Simulation summary

formula  system  method  remark  ⟨d⟩ of the stretching bonds [Å]  longitudinal Cartesian force constant between the bonded atoms [eV/Å²]  participation of the named motion in the band [%]
amorphous SiO2 with 4.1 OH per nm²  band of the Hf-N stretch of N bonded to two C and Hf (mixed with the N-C stretch of CH2 bonded to C and N; the 2nd highest in wavenumber of 3 such; one mode per cell) at the reacting site after the step O-H* + Hf(NEtMe)4 → O-Hf(NEtMe)3* + HNEtMe, 1.5 nm² cell  r²SCAN+rVV10  one small patch, and a learned potential made the glass; the product may have lower forms  2.017  19.2  34